MACE-MPA-0 (machine-learned potential) run on tetragonal Fe₅Pt₂PdNi₂ (P4/mmm, tetragonal), (100) plane strained biaxially by +1.2% finished: V/N = 13 A^3/atom
HSE06 run on monoclinic Pb₃SnSe₄ (C2/m, monoclinic) finished: V/N = 29 A^3/atom
HSE06 run on orthorhombic Cr₂Pt₂AgAu₃ (Fmmm, orthorhombic) finished: V/N = 16 A^3/atom
HSE06 run on hexagonal AuCoO₂ (P6₃/mmc, hexagonal) finished: V/N = 11 A^3/atom
r2SCAN run on trigonal ordered Cs₁.₅Rb₁.₅Bi (P3m1, trigonal), (0001) plane strained biaxially by -1.6% finished: V/N = 54 A^3/atom
r2SCAN run on NbMo3 (Immm) finished: V/N = 16 A^3/atom
MACE-MPA-0 (machine-learned potential) run on monoclinic Mg₃Sc₂Co₂ (C2/m, monoclinic) finished: V/N = 19 A^3/atom
r2SCAN run on SrLaAgSe3 (C2/m), -0.75% biaxial strain in the (010) plane finished: V/N = 28 A^3/atom